Calculated properties

| crystal | space group | functional | result | experiment |
|---|---|---|---|---|
| Co2PdNb4S12 | C2/m | r2SCAN+rVV10 | volumetric mass density 4.54 g cm⁻³; decomposition energy (negative if stable) 13 meV per atom; cohesive energy Ec 5.10 eV per atom; electronic DOS g(EF) 0.05 per eV per atom | - |
| HfCoGe₂ | P4/nmm | r2SCAN meta-GGA | volumetric mass density 10.07 g cm⁻³; decomposition energy (negative if stable) 38 meV per atom; cohesive energy Ec 5.15 eV per atom; electronic DOS g(EF) 0.40 per eV per atom | - |
| ScGeSe₃ | Cmc2₁ | r2SCAN+rVV10 | volumetric mass density 4.92 g cm⁻³; decomposition energy (negative if stable) 99 meV per atom; cohesive energy Ec 4.30 eV per atom; electronic DOS g(EF) 0.22 per eV per atom | - |
| Sc₂AsS | P6₃/mmc | r2SCAN meta-GGA | volumetric mass density 4.21 g cm⁻³; decomposition energy (negative if stable) 35 meV per atom; cohesive energy Ec 5.31 eV per atom; electronic DOS g(EF) 0.47 per eV per atom | - |
| PbGe₂I₆ | R3̄ | r2SCAN+rVV10 | volumetric mass density 5.44 g cm⁻³; decomposition energy (negative if stable) 7 meV per atom; cohesive energy Ec 2.66 eV per atom | - |
| V₄C₃H | R3̄m | r2SCAN meta-GGA | volumetric mass density 5.78 g cm⁻³; decomposition energy (negative if stable) 27 meV per atom; cohesive energy Ec 6.05 eV per atom; electronic DOS g(EF) 0.33 per eV per atom | - |
| RbNaSe₂O₇ | P1̄ | r2SCAN meta-GGA | volumetric mass density 3.58 g cm⁻³; decomposition energy (negative if stable) -8 meV per atom; cohesive energy Ec 3.62 eV per atom | - |
| Sr₂ReN₃ | C2/c | r2SCAN meta-GGA | volumetric mass density 6.99 g cm⁻³; decomposition energy (negative if stable) 46 meV per atom; cohesive energy Ec 5.12 eV per atom; electronic DOS g(EF) 0.11 per eV per atom | - |
| ScTiN₂ | C2/m | r2SCAN meta-GGA | volumetric mass density 4.86 g cm⁻³; decomposition energy (negative if stable) 14 meV per atom; cohesive energy Ec 6.62 eV per atom; electronic DOS g(EF) 0.27 per eV per atom | - |
| BaTa2O6 | Imma | r2SCAN meta-GGA | volumetric mass density 6.69 g cm⁻³; cohesive energy Ec 7.05 eV per atom | BaTa2O6 (hexagonal, P6/mmm): density = 7.65 g/cm³ (experimental density) |
| CePd2In6Sn | I4/mmm | r2SCAN+rVV10 | volumetric mass density 8.35 g cm⁻³; decomposition energy (negative if stable) -4 meV per atom; cohesive energy Ec 3.79 eV per atom; electronic DOS g(EF) 0.42 per eV per atom | - |
| Lu7ScTa8O32 | C2 | r2SCANh | volumetric mass density 9.25 g cm⁻³; decomposition energy (negative if stable) 5 meV per atom | - |